Computed values

| crystal | space group | functional | W 5d orbital occupancy per atom | barycentre of the filled part of the W 5d band referenced to the Fermi energy [eV] | Co 3d orbital occupancy per atom | barycentre of the filled part of the Co 3d band referenced to the Fermi energy [eV] | B 2p orbital occupancy per atom | barycentre of the filled part of the B 2p band referenced to the Fermi energy [eV] |
|---|---|---|---|---|---|---|---|---|
| B3 Co1 W3 | Cmcm | r2SCAN meta-GGA | 4.9 | -4.06 | 7.9 | -2.42 | 2.6 | -5.52 |